DFT results

Formula & Space group & Case & Method & Remark & Result \\
\hline
Al8 Hf1 Sc3 & R3m & (01$\bar{1}$2) face, 2 Sc termination above 2 Al & r2SCAN & - & electron work function 3.60 eV \\
Hf1 N1 Zr2 & Cmc2$_{1}$ & (001) face, N termination above HfZr & r2SCAN & - & electron work function 4.47 eV \\
C3 N2 Zr6 & C2/m & (001) face, 2 N termination above 3 Zr & r2SCAN & - & electron work function 5.28 eV \\
Bi1 O3 Sc1 & R3c & O$_{\mathrm{i}}$ & r2SCAN with HSE06 band edges & further charges may be stable & transition level ε(0/−2) measured from the VBM 1.55 eV; transition level ε(0/−2) measured down from the CBM 2.73 eV \\
Ca1 N2 Zn2 & P$\bar{3}$m1 & (01$\bar{1}$1) face, N termination above CaZn$_{2}$ & r2SCAN & - & outward relaxation of surface N atoms relative to the slab center 0.11 Å \\
N1 Nb4 Ni2 & Fd$\bar{3}$m & dilute Si solute & r2SCAN & it replaces Ni & enthalpy of solution at saturation 0.01 eV; misfit volume ΔV 0.7 Å³ per solute atom \\
Cs2 Te2 & Pbam & N$_{\mathrm{Te}}$, in the growth that favours it most & r2SCAN+rVV10 with HSE06 band edges & - & formation energy (charge +1, Fermi level at VBM) 3.61 eV; formation energy (charge 0, Fermi level at VBM) 3.97 eV; formation energy (charge -1, Fermi level at VBM) 5.18 eV \\
Al1 Ga1 In1 Sb3 & Imm2 & (001) face, half a plane of In termination above Sb and Ga, from the bulk band edges & HSE06 & - & E$_{vac}$ − E$_{VBM}$ 4.50 eV \\
Y$_{0.75}$La$_{0.25}$VO$_{4}$ & I4$_{1}$/amd & random alloy & r2SCAN & - & volume per atom 13.8 Å³ per atom \\
β-AgGaO$_{2}$ & - & (110) face, O termination above Ga and O, from the bulk band edges & r2SCAN & - & E$_{vac}$ − E$_{CBM}$ 6.09 eV \\
ordered GaAs$_{0.25}$P$_{0.75}$ & P$\bar{4}$3m & - & r2SCAN & - & convex hull distance ΔE$_{hull}$ 6 meV/atom; cohesive energy 3.55 eV atom⁻¹; density 4.45 g/cm^3 \\
Cu2CdSnSeS3 & I-42m & random alloy & HSE06 & - & calculated VBM–CBM gap 0.97 eV \\